Simulation summary

| compound | symmetry | system | method | atomic volume [Å³ per atom] |
|---|---|---|---|---|
| SnSiO4 | P2 | +0.8% biaxial strain in the (010) plane | DFT (PBEsol) | 14.1 |